DFT results

With binary-encounter-Bethe (BEB) theory on Hartree-Fock orbitals with an ωB97M-V threshold, we obtain for gaseous BCl2(NCO) (name: dichloro(isocyanato)borane) (remark: not checked against measurements) a total ionization cross section at an incident electron energy of 100 eV of 10.9 Å², a total ionization cross section at an incident electron energy of 200 eV of 8.89 Å², a total ionization cross section at an incident electron energy of 500 eV of 5.32 Å² and a total ionization cross section at an incident electron energy of 1000 eV of 3.25 Å². With binary-encounter-Bethe (BEB) theory on Hartree-Fock orbitals with an ωB97M-V threshold, we obtain for gaseous Al(iBu)Cl2 (name: dichloro(isobutyl)aluminium) (remark: not checked against measurements) a total ionization cross section at an incident electron energy of 100 eV of 18.3 Å², a total ionization cross section at an incident electron energy of 200 eV of 14.3 Å², a total ionization cross section at an incident electron energy of 500 eV of 8.24 Å² and a total ionization cross section at an incident electron energy of 1000 eV of 4.96 Å². With binary-encounter-Bethe (BEB) theory on Hartree-Fock orbitals with an ωB97M-V threshold, we obtain for gaseous IrO2H (name: hydridodioxoiridium) (remark: not checked against measurements; Hartree-Fock's electronic state may differ from DFT's) a total ionization cross section at an incident electron energy of 100 eV of 7.23 Å², a total ionization cross section at an incident electron energy of 200 eV of 6.24 Å², a total ionization cross section at an incident electron energy of 500 eV of 3.93 Å² and a total ionization cross section at an incident electron energy of 1000 eV of 2.45 Å². With binary-encounter-Bethe (BEB) theory on Hartree-Fock orbitals with an ωB97M-V threshold, we obtain for gaseous GeH(OMe)3 (name: trimethoxygermane) (remark: not checked against measurements) a total ionization cross section at an incident electron energy of 100 eV of 15.4 Å², a total ionization cross section at an incident electron energy of 200 eV of 12.7 Å², a total ionization cross section at an incident electron energy of 500 eV of 7.70 Å² and a total ionization cross section at an incident electron energy of 1000 eV of 4.72 Å². With binary-encounter-Bethe (BEB) theory on Hartree-Fock orbitals with an ωB97M-V threshold, we obtain for gaseous HN3 (name: hydrazoic acid) (remark: not checked against measurements) a total ionization cross section at an incident electron energy of 100 eV of 4.74 Å², a total ionization cross section at an incident electron energy of 200 eV of 4.01 Å², a total ionization cross section at an incident electron energy of 500 eV of 2.48 Å² and a total ionization cross section at an incident electron energy of 1000 eV of 1.53 Å². Calculations on gaseous SbOF (name: fluorooxoantimony) with binary-encounter-Bethe (BEB) theory on Hartree-Fock orbitals with an ωB97M-V threshold (remark: not checked against measurements) yield a total ionization cross section at an incident electron energy of 100 eV of 6.07 Å², a total ionization cross section at an incident electron energy of 200 eV of 5.09 Å², a total ionization cross section at an incident electron energy of 500 eV of 3.14 Å² and a total ionization cross section at an incident electron energy of 1000 eV of 1.94 Å². Calculations on gaseous WSCl4 (name: tetrachlorosulfidotungsten) with binary-encounter-Bethe (BEB) theory on Hartree-Fock orbitals with an ωB97M-V threshold (remark: not checked against measurements; Hartree-Fock's electronic state may differ from DFT's) yield a total ionization cross section at an incident electron energy of 100 eV of 18.3 Å², a total ionization cross section at an incident electron energy of 200 eV of 14.3 Å², a total ionization cross section at an incident electron energy of 500 eV of 8.25 Å² and a total ionization cross section at an incident electron energy of 1000 eV of 4.96 Å². With binary-encounter-Bethe (BEB) theory on Hartree-Fock orbitals with an ωB97M-V threshold, we obtain for gaseous AlMe(OMe)2 (name: dimethoxo(methyl)aluminium) (remark: not checked against measurements) a total ionization cross section at an incident electron energy of 100 eV of 14.1 Å², a total ionization cross section at an incident electron energy of 200 eV of 11.4 Å², a total ionization cross section at an incident electron energy of 500 eV of 6.80 Å² and a total ionization cross section at an incident electron energy of 1000 eV of 4.14 Å².